Formula	System	Method	Remark	Bond length S-C [Å]	Shortest bond length S-Ni (to the surface) [Å]	Longest bond length S-Ni (to the surface) [Å]	Height above the adsorbate-free surface's top heavy atom [Å]
adsorbate-free Ni(111)	S atom (in C2H5S; bonded to C, and to 3 Ni of the surface) of reacted EtSH (split into C2H5S (on Ni) and H (on Ni)), coverage 1.20 per nm²	r²SCAN+rVV10	other products may be lower	1.85	2.12	2.16	1.6